SevenNet-l3i5+D3(BJ) (machine-learned potential) gives 3R-WS2 (R3m) (+2% biaxial strain in the (10-10) plane) a lowest optical phonon at the zone centre (negative if imaginary) of 240.6 cm⁻¹. vdW-DF-cx predicts that Sn3Si3C4Ge2 (No. 156) has a density of states within about 0.4 eV of the Fermi level of 0.148 states/eV per atom.